We ran r2SCAN meta-GGA on a Si dangling bond (backed by three O) with added H near the interface of SiO2 on Si(001) (depth in a-SiO₂ = 3.1 Å, relative to interface 1) (remark: one site in one model; this method missed its lab check) and found that its Si-H bond length (charge state 0) is 1.460 Å, its harmonic Si-H stretch wavenumber (charge state 0) is 2344 cm-1, its anharmonic Si-H stretch wavenumber (charge state 0) is 2280 cm-1, its harmonic Si-D stretch wavenumber (charge state 0) is 1687 cm-1 and its anharmonic Si-D stretch wavenumber (charge state 0) is 1653 cm-1.

We ran r2SCAN meta-GGA on V_O with 2 added H near the a-Al₂O₃/a-SiO₂ interface (depth in a-Al₂O₃ = 0.6 Å, relative to interface 1) (remark: one site in one model; this method missed its lab check) and found that its Si-H bond length (charge state +2) is 1.464 Å, its harmonic Si-H stretch wavenumber (charge state +2) is 2350 cm-1, its anharmonic Si-H stretch wavenumber (charge state +2) is 2299 cm-1, its harmonic Si-D stretch wavenumber (charge state +2) is 1691 cm-1 and its anharmonic Si-D stretch wavenumber (charge state +2) is 1664 cm-1.

When a Si dangling bond (back-bonded to one Ge, one O and one Si) with added H near the interface between HfO₂/SiO₂ and Si₀.₇₅Ge₀.₂₅(001) strained to the Si lattice (d = 0.6 Å into Si₀.₇₅Ge₀.₂₅, measured from interface 1 (SiO₂ on the upper (001) face of Si₀.₇₅Ge₀.₂₅)) is calculated with r2SCAN meta-GGA (remark: one site in one model; this method missed its lab check), the Si-H bond length (charge state 0) is 1.478 Å, the harmonic Si-H stretch wavenumber (charge state 0) is 2231 cm-1, the anharmonic Si-H stretch wavenumber (charge state 0) is 2161 cm-1, the harmonic Si-D stretch wavenumber (charge state 0) is 1605 cm-1 and the anharmonic Si-D stretch wavenumber (charge state 0) is 1569 cm-1.

We ran r2SCAN meta-GGA on a Si dangling bond (backed by two N and one O) with added H near the interface of Si4O5N2 on Si(001) (depth in a-Si₄O₅N₂ = 1.9 Å, relative to interface 1) (remark: one site in one model; this method missed its lab check) and found that its Si-H bond length (charge state 0) is 1.463 Å, its harmonic Si-H stretch wavenumber (charge state 0) is 2329 cm-1, its anharmonic Si-H stretch wavenumber (charge state 0) is 2266 cm-1, its harmonic Si-D stretch wavenumber (charge state 0) is 1675 cm-1 and its anharmonic Si-D stretch wavenumber (charge state 0) is 1643 cm-1.

We ran ωB97X-D3(BJ) on gaseous c-Si5H10 (name: cyclopentasilane) and found that its Si-H bond length is 1.489 Å, its shortest Si-Si bond length is 2.326 Å and its longest Si-Si bond length is 2.343 Å.

We ran r2SCAN meta-GGA on a Si dangling bond (backed by two Si and one Ge) with added H near the interface of SiO2 on Si0.75Ge0.25(110) strained to Si (distance from interface 2 into the Si₀.₇₅Ge₀.₂₅: 0.9 Å) (remark: one site in one model; this method missed its lab check) and found that its Si-H bond length (charge state 0) is 1.483 Å, its harmonic Si-H stretch wavenumber (charge state 0) is 2226 cm-1, its anharmonic Si-H stretch wavenumber (charge state 0) is 2161 cm-1, its harmonic Si-D stretch wavenumber (charge state 0) is 1602 cm-1 and its anharmonic Si-D stretch wavenumber (charge state 0) is 1568 cm-1.

When a complex of an O vacancy with extra H and F near the SiO₂/InGaZnO₄ interface (both amorphous, model 2) (depth in a-SiO₂ = 5.7 Å, relative to interface 1) is calculated with r2SCAN meta-GGA (remark: one site in one model; this method missed its lab check), the Si-H bond length (charge state 0) is 1.454 Å, the harmonic Si-H stretch wavenumber (charge state 0) is 2409 cm-1, the anharmonic Si-H stretch wavenumber (charge state 0) is 2356 cm-1, the harmonic Si-D stretch wavenumber (charge state 0) is 1733 cm-1 and the anharmonic Si-D stretch wavenumber (charge state 0) is 1706 cm-1.

When a Si dangling bond (backed by two Si and one O) with added H near the interface of HfO2 on Si(001) (0.5 Å into the Si from interface 1, the upper (001) face of Si against HfO2) is calculated with r2SCAN meta-GGA (remark: one site in one model; this method missed its lab check), the Si-H bond length (charge state 0) is 1.484 Å, the harmonic Si-H stretch wavenumber (charge state 0) is 2206 cm-1, the anharmonic Si-H stretch wavenumber (charge state 0) is 2139 cm-1, the harmonic Si-D stretch wavenumber (charge state 0) is 1587 cm-1 and the anharmonic Si-D stretch wavenumber (charge state 0) is 1552 cm-1.